DFT results

We ran HSE06+BSE on the silver lead bromide AgPbBr₃ (Pm) (+2.4% biaxial strain parallel to (001), zero out-of-plane strain) and found that its index of refraction at 589 nm (excitons included) is 2.343.